Computed values

Q: What does DFT-r2SCAN give for LiAgCuTaTe₄ (P222)?
A: The unit cell dimension a is 5.986 Å, the unit-cell parameter b is 6.318 Å, the unit cell dimension c is 6.671 Å, the density is 5.724 g cm⁻³ and the average nearest-neighbour interatomic distance is 2.645 Å.

Q: What does r2SCAN+D3(BJ) give for 1T-niobium(IV) selenide?
A: The unit cell dimension a is 3.483 Å, the unit cell dimension c is 6.248 Å, the density is 6.345 g cm⁻³, the average nearest-neighbour interatomic distance is 2.599 Å and the minimum Nb–neighbor distance d_min is 2.599 Å.
When it is measured, a = 3.53, c = 6.29 Å (1T). When NbSe2 (hexagonal, P63/mmc) is measured, the density is 6.3 g/cm³ (298 K).